DFT results

Within DFT-HSE06, an In dangling bond (backed by two As and one O) with Si in place of the In near the interface of HfO2 on In-terminated InAs(001) (0.2 Å into the InAs from interface 1, the upper cation-terminated (001) face of InAs against HfO2) (remark: one site in one model; one charge is only metastable; this method missed its lab check) is found to have an Et − Ev (+1/0), InAs of 0.87 eV.

Within TASK, As_In near the Al2O3/In-terminated InAs(001) interface (6.8 Å into the InAs from interface 1, the upper cation-terminated (001) face of InAs against Al2O3, at a site bonded to 4 As) (remark: one site in one model; the same calculation in HSE06 missed its lab check) is found to have an Et − Ev (+2/+1), InAs of 0.38 eV and an Et − Ev (+1/0), InAs of 0.52 eV.